Calculated properties

We ran r2SCAN+rVV10 on amorphous Ge34Se41Te25 (remark: a learned potential made the glass) and found that its mass density (ρ) is 4.762 g/cm^3, its Young's modulus of elasticity is 20.5 GPa, its average coordination number is 2.70, its mean nearest-neighbour bond distance is 2.492 Å and its formation energy per atom (E_form) is -0.0967 eV per atom.
We ran r2SCAN+rVV10 on amorphous 62ZnO–24SiO2–14WO3 (mol%) (remark: a learned potential made the glass) and found that its mass density (ρ) is 4.924 g/cm^3, its Young's modulus of elasticity is 68.5 GPa, its average coordination number of the cations is 4.26, its mean nearest-neighbour bond distance is 1.874 Å and its formation energy per atom (E_form) is -2.11 eV per atom.